DFT results

* ordered In₀.₅Al₀.₅Sb (I4̄2d), electron carriers: HSE06 + spin-orbit coupling thermoelectric power at 900 K and a carrier density of 1e+18 cm⁻³ -584 uV/K, thermoelectric power at 900 K and a carrier density of 1e+19 cm⁻³ -392 uV/K, thermoelectric power at 900 K and a carrier density of 1e+20 cm⁻³ -222 uV/K, thermoelectric power at 900 K and a carrier density of 1e+21 cm⁻³ -102 uV/K
* ZnMnCr₂F₈ (C2/m), calculated at 300 K: r2SCAN+U third-order force as a percentage of the second-order force for classical thermal displacements 22, percentage contribution of four-phonon processes to the scattering of heat-carrying phonons 14, percentage contribution of tunneling to thermal conductivity 13